Zn₅Au (space group P2₁/m) / AM05 / density of states within about 0.4 eV of the Fermi level 0.251 states/eV per atom
Cu₄KS₃ (space group P4/mmm), yttrium dopant on a potassium site, 1 in 4 / DFT (r2SCAN) / density of states within about 0.4 eV of the Fermi level 0.340 states/eV per atom
α-MoB₂ (space group P6/mmm), niobium dopant on a molybdenum site, 5.56% Nb / DFT (r2SCAN) / density of states within about 0.4 eV of the Fermi level 0.446 states/eV per atom
Ti₃C₂Si (space group P6₃/mmc), lithium dopant on a titanium site (6-fold site), 16.7% Li / DFT-PBEsol / density of states within about 0.4 eV of the Fermi level 0.334 states/eV per atom
A15 AlV₃ / r2SCAN+SOC / density of states within about 0.4 eV of the Fermi level 1.432 states/eV per atom
In₅Sc₃ (space group Cmmm), neutral scandium-on-indium antisite defect (site 3 of 3), 32-atom cell / r2SCAN+SOC / density of states within about 0.4 eV of the Fermi level 0.630 states/eV per atom
PtSi2 (space group Pnnm), Bi substituting for Si, 1 in 16 / hybrid DFT (HSE06) / density of states within about 0.4 eV of the Fermi level 0.234 states/eV per atom
CoTiSi (space group P31m), rhenium dopant on a silicon site (next to 6 Co and 3 Ti), 1 in 9 / DFT (r2SCAN) / density of states within about 0.4 eV of the Fermi level 0.738 states/eV per atom
GaCoFeHf (space group F-43m), zinc dopant on a gallium site, 1 in 8 / DFT-PBEsol / density of states within about 0.4 eV of the Fermi level 0.782 states/eV per atom
Pt₃Fe₃V₂ (space group Pmmm) / DFT-PBEsol (remark: doubtful) / density of states within about 0.4 eV of the Fermi level 0.761 states/eV per atom / spin polarisation near the Fermi level -56.87 % / largest spin moment on one atom 2.559 μB
TiHfSb (space group P4/nmm) / DFT-PBEsol / density of states within about 0.4 eV of the Fermi level 0.648 states/eV per atom
Bi₄As₃ (space group R-3m) / DFT-PBEsol (remark: doubtful) / density of states within about 0.4 eV of the Fermi level 0.509 states/eV per atom
Ti₄BaS₈ (space group R-3m) / HSE12s / density of states within about 0.4 eV of the Fermi level 0.392 states/eV per atom / shear modulus (Hill average) 28.55 GPa / Young's modulus (Hill average) 71.08 GPa / elastic constant C11 124.7 GPa / elastic constant C12 26.45 GPa / elastic constant C13 18.26 GPa
TiZr₅N₆ (space group C2/m), neutral titanium-on-zirconium antisite defect (site 3 of 3), 36-atom cell / hybrid DFT (HSE06) / density of states within about 0.4 eV of the Fermi level 0.334 states/eV per atom
Pt₃Cr₅ (space group Cmmm), gold dopant on a platinum site (next to 8 Cr and 4 Pt), 1 in 12 / DFT-PBEsol (remark: doubtful) / density of states within about 0.4 eV of the Fermi level 0.833 states/eV per atom / spin polarisation near the Fermi level 8.68 % / net spin moment of the cell 10.94 μB / largest spin moment on one atom 2.366 μB
Al₃Au₇ (space group P6₃mc), mercury dopant on an aluminum site, 1 in 12 / DFT (LDA) / density of states within about 0.4 eV of the Fermi level 0.280 states/eV per atom